crystal	symmetry	experimental value	theory	remark	result
C1 Hf1 Mo1 N1	P3m1, #156	-	PET-OMAD-S (machine-learned potential)	-	elastic modulus C44 129.4 GPa; VRH Poisson's ratio 0.255; polycrystalline P-wave velocity 6.567 km/s; transverse sound velocity v_t of the polycrystalline aggregate 3.765 km/s; θ_D^el 560.4 K
NiPtAl5	R3m	-	EAM (force field)	doubtful: it relaxed to a cell whose proportions differ from the given one's by over 8%	elastic modulus C44 33.51 GPa; VRH Poisson's ratio 0.324; polycrystalline P-wave velocity 4.836 km/s; transverse sound velocity v_t of the polycrystalline aggregate 2.468 km/s; θ_D^el 331.0 K
rock-salt TiN	Fm-3m	C44 170 GPa (cubic)	DFT-LDA	-	elastic modulus C44 179.7 GPa
Li2NaGa2 intermetallic	I4/mmm, #139	-	PET-OMAD-S (machine-learned potential)	-	elastic modulus C44 14.06 GPa